First-principles data

Q: What does r2SCAN+rVV10 shifted to the HSE06 gap give for CsNaZnS2 [C2/c]?
A: The refractive index at long wavelengths is 2.02, the electronic permittivity is 4.09, the refractive index at 589 nm is 2.09, the birefringence at long wavelengths is 0.082, the birefringence at 589 nm is 0.089 and the Abbe number is 19.

Q: What does r2SCAN+rVV10 shifted to the HSE06 gap give for K3Os(SO2)(CN)4·H2O [P-1]?
A: The refractive index at long wavelengths is 1.82, the electronic permittivity is 3.30, the refractive index at 589 nm is 1.87, the birefringence at long wavelengths is 0.097, the birefringence at 589 nm is 0.122 and the Abbe number is 21.

Q: What does r2SCAN+U+rVV10 shifted to the HSE06 gap give for CsAgV2Cl8 [P-3]?
A: The refractive index at long wavelengths is 1.82, the electronic permittivity is 3.31, the refractive index at 589 nm is 1.88, the birefringence at long wavelengths is 0.023, the birefringence at 589 nm is 0.031 and the Abbe number is 17.

When SrF2 (Fm-3m) is measured, the refractive index is 1.442 (C1, at 589 nm) and the electronic permittivity is 2.07 (fluorite, 80 K).
Task: estimate the r2SCAN shifted to the HSE06 gap result for cubic SrF2 [Fm-3m].
Answer: refractive index at long wavelengths 1.46, electronic permittivity 2.13, refractive index at 589 nm 1.47, Abbe number 110, onset of direct absorption at 1 per μm 9.12 eV and theoretical onset above band gap 0.10 eV

Q: What does r2SCAN shifted to the HSE06 gap give for Ca3Ac2PuN6 [C2/m]?
A: The refractive index at long wavelengths is 2.66, the electronic permittivity is 7.06, the refractive index at 589 nm is 3.01, the birefringence at long wavelengths is 0.274, the birefringence at 589 nm is 0.541 and the onset of direct absorption at 1 per μm is 1.83 eV.

Task: estimate the r2SCAN shifted to the HSE06 gap + SOC result for Ba3Bi2 [P-3m1].
Answer: refractive index at long wavelengths 3.35, electronic permittivity 11.2, refractive index at 589 nm 3.40, birefringence at long wavelengths 0.081, birefringence at 589 nm 0.087 and onset of direct absorption at 1 per μm 0.66 eV

Q: What does r2SCAN+rVV10 shifted to the HSE06 gap give for K6CoSe4 [P63mc]?
A: The refractive index at long wavelengths is 1.93, the electronic permittivity is 3.73, the refractive index at 589 nm is 2.04, the birefringence at long wavelengths is 0.011, the birefringence at 589 nm is 0.018 and the onset of direct absorption at 1 per μm is 2.71 eV.

Task: estimate the r2SCAN+rVV10 shifted to the HSE06 gap result for C4H12AgCsN2O8S4 [C2/c].
Answer: refractive index at long wavelengths 1.65, electronic permittivity 2.71, refractive index at 589 nm 1.66, birefringence at long wavelengths 0.027, birefringence at 589 nm 0.029 and Abbe number 60

Task: estimate the r2SCAN shifted to the HSE06 gap + SOC result for Mg3BiSb [P-1].
Answer: refractive index at long wavelengths 3.12, electronic permittivity 9.73, refractive index at 589 nm 3.86, birefringence at long wavelengths 0.081, birefringence at 589 nm 0.368 and onset of direct absorption at 1 per μm 1.31 eV

Task: estimate the r2SCAN shifted to the HSE06 gap result for CsP2AtO8 [C2/m].
Answer: refractive index at long wavelengths 1.80, electronic permittivity 3.25, refractive index at 589 nm 1.85, birefringence at long wavelengths 0.073, birefringence at 589 nm 0.088 and Abbe number 23

Task: estimate the r2SCAN+rVV10 shifted to the HSE06 gap result for La2SiAt2 [P-3m1].
Answer: refractive index at long wavelengths 3.50, electronic permittivity 12.2, refractive index at 589 nm 2.51, birefringence at long wavelengths 0.811, birefringence at 589 nm 0.499 and onset of direct absorption at 1 per μm 0.68 eV

Q: What does r2SCAN+rVV10 shifted to the HSE06 gap give for LiSrSeBr [R-3m]?
A: The refractive index at long wavelengths is 1.95, the electronic permittivity is 3.80, the refractive index at 589 nm is 2.01, the birefringence at long wavelengths is 0.016, the birefringence at 589 nm is 0.020 and the Abbe number is 21.